[PBEsol ΔSCF on r2SCAN+rVV10 geometries] bare Si(111), with adatoms and rest atoms (2×2), C atom (bonded to 3 H and Si; C-Si 1.87 Å) of intact adsorbed SiMe3(NMe2), coverage 0.65 per nm² (remark: its lab check passed, but had no case like this; the real surface's full reconstruction is left out): core-level C 1s binding energy (from the vacuum level of the adsorbate-free surface, calibrated to one measured line) = 290.56 eV
[r2SCAN ΔSCF on r2SCAN+rVV10 geometries] amino-functionalized (001) facet of monoclinic-phase HfO2, carrying 3.8 NH2 bridges and 3.8 OH bridges per nm², C atom (bonded to 3 H and C; one of 2 alike) of intact adsorbed iPrOH, coverage 0.95 per nm² (remark: its lab check passed, but had no case like this; the surface is metastable, as it has a lower form): core-level C 1s binding energy (from the vacuum level of the adsorbate-free surface, calibrated to one measured line) = 290.22 eV
[PBEsol ΔSCF on r2SCAN+rVV10 geometries] bare Co(0001) slab, C atom (in C4O4W; bonded to O and W, and to 2 Co of the surface) of the adsorbed product of the step W(CO)5* → W(CO)4* + CO* (earlier: W(CO)6 dissociates at its bond to CO), coverage 1.19 per nm² (remark: its lab check passed, but had no case like this; the product may have lower forms): core-level C 1s binding energy (from the Fermi level, calibrated to one measured line) = 285.26 eV
[HSE06 ΔSCF on r2SCAN+rVV10 geometries] low-cristobalite SiO2 (101) facet carrying trimethylsilyloxy groups at 2.4/nm² and OH at 2.4/nm², surface C atom (bonded to 3 H, and to N of the adsorbate; 1.0 Å below the adsorbate-free surface's top heavy atom) beside reacted NH (turned into CH4N (with CH3 from the slab, on Si)), coverage 0.61 per nm² (remark: its lab check passed, but had no case like this; one of several forms of this termination; other products may be lower): core-level C 1s binding energy (from the vacuum level of the adsorbate-free surface, calibrated to one measured line) = 290.73 eV
[HSE06 ΔSCF on r2SCAN+rVV10 geometries] bare β-Si3N4(0001), C atom (bonded to 2 H and C, and to Si of the surface) of intact adsorbed GaEt3, coverage 0.67 per nm² (remark: its lab check passed, but had no case like this; the surface is metastable, as it has a lower form; partly dissociated, with a bond stretched by over 18%; at best metastable, as a reacted form is lower): core-level C 1s binding energy (from the vacuum level of the adsorbate-free surface, calibrated to one measured line) = 290.12 eV
[RPBE ΔSCF on r2SCAN+rVV10 geometries] bare Mo(110), C atom (in C10H9Ni; bonded to H and 2 C, and to 2 Mo of the surface) of reacted NiCp2 (split into C10H9Ni (on Mo) and H (on Mo)), coverage 0.89 per nm² (remark: its lab check passed, but had no case like this; other products may be lower): core-level C 1s binding energy (from the Fermi level, calibrated to one measured line) = 284.01 eV
[RPBE ΔSCF on r2SCAN+rVV10 geometries] bare Ir(111) slab, C atom (bonded to 3 H and Si; one of 2 alike) of intact adsorbed SiMe2Cl2, coverage 0.98 per nm² (remark: its lab check passed, but had no case like this; at best metastable, as a reacted form is lower): core-level C 1s binding energy (from the Fermi level, calibrated to one measured line) = 283.99 eV
[RPBE ΔSCF on r2SCAN+rVV10 geometries] bare Al(111), C atom (in C2H5; bonded to 3 H and C) of reacted GaEt3 (split into C4H10Ga (on Al) and C2H5 (on Al)), coverage 0.91 per nm² (remark: its lab check passed, but had no case like this; other products may be lower): core-level C 1s binding energy (from the Fermi level, calibrated to one measured line) = 284.46 eV
[PBEsol ΔSCF on r2SCAN+rVV10 geometries] O-covered Pt(111) (0.25 ML, fcc sites, 2×2), C atom (in C5H5Ru; bonded to H, 2 C and Ru; one of 5 alike) of the adsorbed product of the step RuCp2 → Ru(C5H5)* + C5H5*, coverage 0.94 per nm² (remark: its lab check passed, but had no case like this; the program warned about the relaxation's electronic state; the product may have lower forms): core-level C 1s binding energy (from the Fermi level, calibrated to one measured line) = 284.63 eV
[RPBE ΔSCF on r2SCAN+rVV10 geometries] bare Ta(110), C atom (bonded to 3 H and N; one of 2 alike) of intact adsorbed SiMe3(NMe2), coverage 0.81 per nm² (remark: its lab check passed, but had no case like this): core-level C 1s binding energy (from the Fermi level, calibrated to one measured line) = 285.81 eV
[RPBE ΔSCF on r2SCAN+rVV10 geometries] clean TiN(100), C atom (in CH3; bonded to 3 H, and to Ti of the surface) of the adsorbed product of the step InMe3 → InMe2* + Me*, coverage 0.86 per nm² (remark: its lab check passed, but had no case like this; the product may have lower forms): core-level C 1s binding energy (from the Fermi level, calibrated to one measured line) = 282.95 eV
[RPBE ΔSCF on r2SCAN+rVV10 geometries] bare Ru(0001) slab, C atom (bonded to H and 2 C, and to Ru of the surface; one of 4 alike) of intact adsorbed (benzene)(1,3-cyclohexadiene)ruthenium, coverage 0.99 per nm² (remark: its lab check passed, but had no case like this; partly dissociated, with a bond stretched by over 18%): core-level C 1s binding energy (from the Fermi level, calibrated to one measured line) = 283.95 eV